Relaxed structures from a DFT study of the Ga vacancy at the Ga core of the perfect 60° dislocation in GaAs (F-43m)

They can include metastable forms and reference structures, such as a clean host or a free molecule. Learned potentials proposed many of the starting structures, and made any amorphous part.

The defect in the perfect supercell (As288Ga287, charge +1), relaxed in r2SCAN:
575
Lattice="20.8284 -19.6372 0 20.8284 19.6372 0 0 0 16.0337" pbc="T T T"
As 20.83 -17.184 -0.001
Ga 23.145 -16.364 -0.001
As 16.203 -13.916 -0.001
As 23.148 -13.909 -0.001
Ga 18.517 -13.095 -0.001
Ga 25.463 -13.089 -0.001
As 11.574 -10.64 -0.001
As 18.517 -10.639 0
As 25.467 -10.634 0.001
Ga 13.888 -9.82 -0.001
Ga 20.831 -9.819 0.001
Ga 27.782 -9.815 0.005
As 13.887 -7.365 0
As 20.832 -7.364 0.003
As 27.769 -7.36 0.017
Ga 16.202 -6.545 0.001
Ga 23.146 -6.545 0.006
As 16.198 -4.09 0
As 23.14 -4.091 0.006
As 30.053 -4.068 0.039
As 37.023 -4.088 0.008
Ga 18.512 -3.27 0.001
Ga 25.45 -3.269 0.013
As 25.454 -0.817 0.007
As 32.396 -0.816 0.017
As 39.34 -0.82 0
Ga 0 0 -0.001
Ga 20.827 0.001 0
Ga 27.765 0.004 0.013
Ga 34.715 -0.011 0.005
As 34.716 2.444 0
As 6.943 2.457 -0.001
As 27.771 2.455 0.004
Ga 9.256 3.276 -0.002
Ga 23.142 3.273 -0.002
Ga 30.087 3.267 0.005
Ga 37.03 3.266 -0.001
As 9.258 5.733 0
As 30.089 5.722 0
Ga 11.569 6.549 -0.002
Ga 32.403 6.542 0
As 11.568 9.007 0.005
As 13.82 12.32 0.035
Ga 18.514 16.366 0
Ga 30.061 -6.507 0.087
Ga 32.355 -3.261 0.089
Ga 19.675 -16.364 2.004
As 19.675 -13.91 2.004
As 26.614 -13.91 2.005
Ga 15.047 -13.094 2.004
Ga 21.99 -13.091 2.004
As 15.046 -10.639 2.004
As 21.991 -10.636 2.005
As 28.926 -10.637 2.011
Ga 10.417 -9.821 2.003
Ga 17.361 -9.819 2.005
Ga 24.305 -9.818 2.007
As 10.413 -7.366 2.002
As 17.361 -7.364 2.006
As 24.3 -7.364 2.014
Ga 12.728 -6.546 2.003
Ga 19.676 -6.544 2.009
Ga 26.609 -6.541 2.026
As 5.781 -4.092 1.999
As 12.726 -4.09 2.003
As 19.67 -4.089 2.007
As 26.602 -4.088 2.024
Ga 8.097 -3.274 2.001
Ga 15.04 -3.27 2.003
Ga 21.984 -3.272 2.011
Ga 28.904 -3.256 2.046
Ga 35.873 -3.264 2.017
As 1.155 -0.819 2.002
As 8.097 -0.818 2.002
As 15.039 -0.813 2
As 21.984 -0.818 2.006
As 28.922 -0.808 2.023
As 35.872 -0.815 2.012
Ga 3.471 0 2.002
Ga 10.412 0.001 2.002
Ga 17.351 0.011 1.995
Ga 24.298 0.001 2.012
Ga 31.237 0.003 2.027
Ga 38.189 0.002 2.007
As 3.471 2.454 2.003
As 10.413 2.457 2.002
As 17.35 2.471 1.984
As 24.3 2.454 2.004
As 31.244 2.454 2.013
As 38.188 2.455 2.005
Ga 5.786 3.272 2.004
Ga 12.726 3.276 2
Ga 19.669 3.275 1.994
Ga 26.614 3.273 2.009
Ga 33.56 3.268 2.007
As 12.727 5.733 1.999
As 19.669 5.729 1.985
As 26.616 5.726 2.002
As 33.561 5.722 2.004
Ga 8.099 6.544 2.006
Ga 21.984 6.546 1.991
Ga 28.932 6.54 2.006
Ga 15.035 6.563 1.975
As 15.033 9.027 1.959
As 21.984 9.002 1.985
As 28.932 8.995 2.001
Ga 10.407 9.815 2.015
Ga 17.355 9.819 1.977
Ga 24.299 9.818 1.993
As 17.329 12.273 1.963
As 24.285 12.273 1.984
Ga 19.654 13.092 1.977
Ga 26.605 13.09 1.994
As 19.667 15.545 2
Ga 21.984 16.365 2
As 31.221 -7.365 2.057
Ga 33.505 -6.508 2.066
As 33.551 -4.069 2.058
As 20.83 -17.182 4.008
Ga 23.145 -16.364 4.008
As 16.204 -13.91 4.009
As 23.145 -13.91 4.009
Ga 18.519 -13.091 4.009
Ga 25.458 -13.092 4.01
As 11.574 -10.641 4.008
As 18.519 -10.636 4.01
As 25.459 -10.637 4.013
Ga 13.888 -9.82 4.008
Ga 20.834 -9.817 4.011
Ga 27.77 -9.82 4.018
As 13.886 -7.365 4.008
As 20.835 -7.362 4.015
As 27.765 -7.365 4.032
Ga 9.252 -6.547 4.005
Ga 16.201 -6.545 4.01
Ga 23.15 -6.544 4.023
As 9.253 -4.092 4.006
As 16.197 -4.088 4.008
As 23.14 -4.09 4.019
As 30.08 -4.087 4.037
As 37.03 -4.09 4.011
Ga 4.627 -3.274 4.005
Ga 11.568 -3.273 4.007
Ga 18.51 -3.267 4.009
Ga 25.45 -3.271 4.029
As 4.627 -0.819 4.006
As 11.568 -0.817 4.006
As 18.508 -0.809 4.003
As 25.455 -0.817 4.02
As 32.4 -0.812 4.032
As 39.344 -0.818 4.009
Ga 0.002 0.001 4.008
Ga 6.941 -0.001 4.007
Ga 13.882 0.002 4.006
Ga 20.825 0.001 4.008
Ga 27.767 0.005 4.029
Ga 34.716 0.002 4.019
As 6.942 2.454 4.008
As 13.883 2.458 4.003
As 20.826 2.455 3.999
As 27.771 2.457 4.018
As 34.717 2.454 4.013
Ga 9.255 3.271 4.007
Ga 16.196 3.278 3.992
Ga 23.141 3.274 4.005
Ga 30.089 3.265 4.023
Ga 37.032 3.273 4.01
As 9.257 5.727 4.008
As 16.197 5.735 3.978
As 23.142 5.728 3.997
As 30.09 5.72 4.013
Ga 11.569 6.543 4.005
Ga 18.514 6.544 3.988
Ga 25.457 6.546 4.004
Ga 32.404 6.541 4.01
As 11.57 8.999 4.01
As 18.516 8.999 3.978
As 25.458 9.001 3.998
Ga 13.88 9.818 3.979
Ga 20.83 9.818 3.988
Ga 27.773 9.816 4.003
As 13.887 12.272 4.016
As 20.821 12.272 3.98
As 27.764 12.271 4.001
Ga 16.199 13.096 3.982
Ga 23.138 13.091 3.992
As 23.14 15.545 4.003
Ga 18.517 16.367 4.006
Ga 30.068 -6.538 4.058
Ga 32.387 -3.259 4.059
Ga 19.675 -16.364 6.013
As 19.675 -13.909 6.014
As 26.615 -13.91 6.014
Ga 15.046 -13.094 6.015
Ga 21.99 -13.091 6.015
As 15.046 -10.639 6.013
As 21.991 -10.635 6.017
As 28.932 -10.638 6.018
Ga 10.416 -9.821 6.011
Ga 17.36 -9.819 6.014
Ga 24.305 -9.818 6.02
As 10.411 -7.366 6.01
As 17.36 -7.363 6.015
As 24.313 -7.363 6.031
As 31.249 -7.37 6.043
Ga 12.727 -6.546 6.012
Ga 19.674 -6.543 6.018
Ga 26.63 -6.544 6.046
Ga 33.551 -6.542 6.026
As 5.781 -4.092 6.01
As 12.725 -4.09 6.012
As 19.667 -4.087 6.015
As 26.616 -4.091 6.033
As 33.565 -4.097 6.045
Ga 8.097 -3.274 6.011
Ga 15.039 -3.27 6.013
Ga 21.98 -3.271 6.021
Ga 28.927 -3.272 6.042
Ga 35.879 -3.273 6.021
As 1.157 -0.818 6.011
As 8.097 -0.819 6.012
As 15.039 -0.814 6.011
As 21.982 -0.816 6.015
As 28.929 -0.82 6.033
As 35.874 -0.821 6.018
Ga 3.472 0 6.011
Ga 10.411 -0.001 6.011
Ga 17.352 0.007 6.009
Ga 24.295 0.003 6.02
Ga 31.248 -0.017 6.047
Ga 38.188 0.001 6.014
As 31.248 2.44 6.03
As 3.472 2.454 6.013
As 10.413 2.455 6.011
As 17.352 2.464 6.002
As 24.297 2.457 6.013
As 38.188 2.454 6.014
Ga 5.786 3.272 6.013
Ga 12.726 3.273 6.008
Ga 19.67 3.271 6.002
Ga 26.611 3.276 6.018
Ga 33.56 3.268 6.02
As 12.729 5.728 6.006
As 19.673 5.724 5.992
As 26.614 5.729 6.011
As 33.56 5.722 6.016
Ga 8.1 6.544 6.013
Ga 15.045 6.538 5.988
Ga 21.987 6.545 6
Ga 28.93 6.542 6.015
As 15.054 8.988 5.964
As 21.991 9 5.991
As 28.929 8.997 6.01
Ga 10.417 9.811 6.021
Ga 17.366 9.812 5.982
Ga 24.303 9.819 6.001
As 17.371 12.266 5.967
As 24.291 12.273 6.001
Ga 19.679 13.092 5.989
Ga 26.609 13.09 6.007
As 19.672 15.545 6.007
Ga 21.986 16.365 6.008
As 20.831 -17.184 8.017
Ga 23.145 -16.364 8.017
As 16.203 -13.915 8.019
As 23.148 -13.909 8.019
Ga 18.517 -13.094 8.019
Ga 25.463 -13.09 8.019
As 11.573 -10.64 8.016
As 18.518 -10.638 8.019
As 25.466 -10.634 8.023
Ga 13.888 -9.82 8.017
Ga 20.832 -9.818 8.021
Ga 27.78 -9.817 8.024
As 13.885 -7.365 8.017
As 20.834 -7.362 8.023
Ga 9.254 -6.546 8.015
Ga 16.2 -6.545 8.018
Ga 23.149 -6.545 8.03
As 9.254 -4.091 8.016
As 16.197 -4.089 8.018
As 23.141 -4.09 8.025
As 30.094 -4.098 8.049
As 37.029 -4.102 8.019
Ga 4.625 -3.273 8.015
Ga 11.569 -3.271 8.017
Ga 18.509 -3.268 8.019
Ga 25.452 -3.27 8.031
As 4.626 -0.819 8.017
As 11.569 -0.815 8.017
As 18.509 -0.812 8.015
As 25.454 -0.817 8.025
As 39.343 -0.822 8.016
Ga 0.001 -0.001 8.015
Ga 6.941 0 8.016
Ga 13.882 0.005 8.016
Ga 20.824 0.003 8.017
Ga 27.767 0.002 8.031
Ga 34.716 -0.011 8.025
As 34.716 2.443 8.023
As 6.943 2.455 8.017
As 13.884 2.463 8.015
As 20.825 2.457 8.011
As 27.77 2.455 8.023
Ga 9.257 3.274 8.015
Ga 16.197 3.282 8.01
Ga 23.14 3.275 8.015
Ga 30.088 3.265 8.029
Ga 37.03 3.267 8.02
As 9.26 5.73 8.016
As 16.2 5.74 8.001
As 23.142 5.729 8.008
As 30.088 5.72 8.021
Ga 18.521 6.536 7.996
Ga 25.456 6.547 8.013
Ga 32.402 6.542 8.019
Ga 11.572 6.552 8.008
As 11.582 9.005 8.019
As 18.535 8.985 7.974
As 25.456 9.002 8.009
Ga 13.908 9.795 7.965
Ga 20.841 9.814 7.996
Ga 27.772 9.817 8.014
As 13.926 12.242 7.998
As 20.82 12.268 8
As 27.767 12.272 8.012
Ga 16.225 13.08 7.966
Ga 23.137 13.091 8.009
As 23.136 15.544 8.015
Ga 18.51 16.362 8.008
As 27.813 -7.364 8.051
Ga 30.141 -6.545 8.068
Ga 32.419 -3.332 8.072
As 32.415 -0.862 8.052
Ga 19.672 -16.37 10.022
As 19.674 -13.914 10.023
As 26.622 -13.906 10.023
Ga 15.045 -13.096 10.022
Ga 21.989 -13.093 10.023
As 15.045 -10.641 10.021
As 21.992 -10.637 10.024
As 28.941 -10.633 10.026
Ga 10.416 -9.82 10.02
Ga 17.359 -9.82 10.022
Ga 24.306 -9.818 10.026
As 10.413 -7.365 10.019
As 17.358 -7.364 10.023
As 24.317 -7.363 10.034
Ga 12.728 -6.546 10.021
Ga 19.672 -6.544 10.025
Ga 26.634 -6.544 10.04
As 5.783 -4.091 10.019
As 12.726 -4.09 10.021
As 19.668 -4.088 10.023
As 26.613 -4.091 10.035
Ga 8.099 -3.271 10.02
Ga 15.04 -3.27 10.021
Ga 21.981 -3.271 10.027
Ga 28.922 -3.269 10.038
Ga 35.869 -3.287 10.031
As 1.152 -0.822 10.021
As 8.1 -0.814 10.021
As 15.04 -0.814 10.02
As 21.982 -0.816 10.022
As 28.927 -0.819 10.035
As 35.871 -0.836 10.027
Ga 3.47 0 10.021
Ga 10.414 0.006 10.021
Ga 17.353 0.007 10.02
Ga 24.295 0.003 10.026
Ga 31.248 -0.022 10.04
Ga 38.184 -0.012 10.021
As 31.248 2.436 10.032
As 38.186 2.443 10.023
As 3.473 2.454 10.022
As 10.416 2.465 10.02
As 17.353 2.465 10.015
As 24.297 2.457 10.02
Ga 5.789 3.276 10.022
Ga 12.728 3.284 10.02
Ga 19.67 3.275 10.015
Ga 26.611 3.274 10.024
Ga 33.558 3.265 10.025
As 12.732 5.747 10.015
As 19.672 5.729 10.008
As 26.614 5.728 10.018
As 33.559 5.72 10.023
Ga 21.987 6.546 10.012
Ga 28.93 6.543 10.022
Ga 8.109 6.55 10.021
Ga 15.042 6.555 10.013
As 15.065 9.02 9.973
As 21.986 9 10.008
As 28.929 8.998 10.018
Ga 10.423 9.82 10.033
Ga 17.383 9.795 9.967
Ga 24.3 9.819 10.014
As 17.354 12.242 9.966
As 24.293 12.273 10.014
Ga 19.67 13.091 10.012
Ga 26.61 13.091 10.018
As 19.657 15.537 10.015
Ga 21.979 16.362 10.02
As 31.352 -7.371 10.086
Ga 33.76 -6.707 10.132
As 33.6 -4.208 10.09
Ga 13.971 10.144 11.874
Ga 15.997 12.922 11.893
As 20.82 -17.201 12.025
Ga 23.138 -16.373 12.025
As 16.202 -13.917 12.026
As 23.145 -13.915 12.026
Ga 18.516 -13.095 12.026
Ga 25.461 -13.093 12.026
As 11.573 -10.64 12.024
As 18.517 -10.64 12.026
As 25.466 -10.636 12.03
Ga 13.888 -9.821 12.025
Ga 20.831 -9.819 12.027
Ga 27.781 -9.818 12.028
As 13.886 -7.365 12.025
As 20.833 -7.364 12.028
As 27.806 -7.363 12.047
Ga 9.256 -6.546 12.024
Ga 16.2 -6.545 12.026
Ga 23.147 -6.545 12.032
Ga 30.124 -6.533 12.039
As 36.958 -4.213 12.017
As 9.256 -4.09 12.024
As 16.198 -4.089 12.026
As 23.14 -4.09 12.031
As 30.079 -4.088 12.046
Ga 4.629 -3.269 12.023
Ga 11.57 -3.271 12.025
Ga 18.511 -3.269 12.027
Ga 25.451 -3.269 12.035
Ga 32.4 -3.318 12.038
As 32.41 -0.856 12.047
As 39.315 -0.865 12.024
As 4.632 -0.813 12.024
As 11.57 -0.814 12.024
As 18.51 -0.813 12.024
As 25.453 -0.816 12.031
Ga 6.949 0.012 12.024
Ga 13.884 0.005 12.024
Ga 20.825 0.002 12.026
Ga 27.765 0.003 12.034
Ga 34.715 -0.013 12.028
As 34.715 2.442 12.029
As 6.957 2.473 12.025
As 13.885 2.464 12.021
As 20.827 2.456 12.02
As 27.77 2.455 12.029
Ga 9.274 3.303 12.024
Ga 16.197 3.285 12.02
Ga 23.141 3.274 12.024
Ga 30.087 3.266 12.03
Ga 37.029 3.264 12.026
As 16.201 5.747 12.011
As 23.143 5.728 12.018
As 30.088 5.721 12.026
As 9.293 5.773 12.023
Ga 25.457 6.546 12.022
Ga 32.402 6.542 12.026
Ga 11.618 6.616 12.02
Ga 18.52 6.554 12.011
As 18.508 9.006 12.005
As 25.458 9 12.018
As 11.672 9.115 12.014
Ga 20.825 9.812 12.011
Ga 27.773 9.817 12.022
As 20.815 12.268 12.012
As 27.768 12.272 12.022
Ga 23.136 13.092 12.019
As 23.139 15.546 12.021
Ga 18.471 16.302 12.021
Ga 20.81 19.612 12.024
As 33.618 -6.587 13.922
As 15.005 9.114 13.928
As 17.256 12.267 13.949
Ga 19.668 -16.375 14.028
As 19.672 -13.918 14.029
As 26.629 -13.897 14.028
Ga 15.045 -13.095 14.029
Ga 21.987 -13.095 14.029
As 15.045 -10.64 14.029
As 21.989 -10.639 14.031
As 28.959 -10.608 14.029
Ga 10.417 -9.821 14.028
Ga 17.359 -9.82 14.03
Ga 24.304 -9.819 14.032
As 10.414 -7.365 14.028
As 17.359 -7.364 14.03
As 24.308 -7.364 14.035
Ga 12.729 -6.546 14.029
Ga 19.673 -6.545 14.032
Ga 26.621 -6.54 14.04
As 5.784 -4.091 14.026
As 12.727 -4.09 14.029
As 19.669 -4.089 14.031
As 26.608 -4.089 14.042
Ga 8.099 -3.27 14.027
Ga 15.041 -3.27 14.029
Ga 21.982 -3.271 14.034
Ga 28.915 -3.264 14.047
Ga 35.87 -3.319 14.028
As 35.855 -0.857 14.03
As 1.152 -0.823 14.027
As 8.101 -0.813 14.028
As 15.041 -0.813 14.028
As 21.983 -0.817 14.031
As 28.923 -0.815 14.041
Ga 3.47 0.001 14.027
Ga 10.415 0.008 14.027
Ga 17.353 0.007 14.027
Ga 24.296 0.002 14.035
Ga 31.24 -0.011 14.039
Ga 38.175 -0.023 14.028
As 31.245 2.444 14.034
As 38.18 2.435 14.029
As 3.476 2.457 14.028
As 10.418 2.468 14.027
As 17.355 2.465 14.022
As 24.299 2.455 14.029
Ga 5.792 3.281 14.028
Ga 12.73 3.288 14.022
Ga 19.671 3.276 14.023
Ga 26.613 3.274 14.032
Ga 33.558 3.267 14.032
As 19.672 5.73 14.016
As 26.615 5.727 14.027
As 33.559 5.721 14.03
As 12.731 5.754 14.022
Ga 21.987 6.545 14.021
Ga 28.931 6.542 14.029
Ga 8.118 6.564 14.027
Ga 15.022 6.615 13.979
As 21.985 9 14.015
As 28.931 8.997 14.026
Ga 10.459 9.834 14.022
Ga 17.346 9.822 14.014
Ga 24.3 9.817 14.021
As 24.293 12.272 14.021
Ga 19.614 13.091 13.985
Ga 26.611 13.091 14.025
As 19.653 15.538 14.024
Ga 21.978 16.361 14.022
As 31.245 -7.317 14.114
As 33.512 -4.107 14.116
Ga 9.257 -6.546 16.031
As 9.256 -4.09 16.031
Ga 4.624 -3.274 16.029
Ga 11.57 -3.27 16.032
As 4.625 -0.819 16.031
As 11.57 -0.812 16.031
As 18.512 -0.814 16.031
Ga 6.941 0.001 16.031
Ga 13.884 0.008 16.029
As 13.883 2.468 16.026
As 20.828 2.456 16.027
Ga 16.19 3.303 16.012
As 23.144 5.727 16.025
As 16.184 5.772 15.992
Ga 25.459 6.545 16.03
Ga 18.511 6.55 16.014
As 18.509 9.004 16.009
As 25.458 8.999 16.025
Ga 13.87 9.834 15.979
Ga 20.824 9.819 16.014
Ga 27.773 9.816 16.03
As 20.788 12.272 15.997
As 27.77 12.271 16.028
Ga 16.179 13.104 15.987
Ga 23.117 13.091 16.013
As 23.133 15.544 16.026
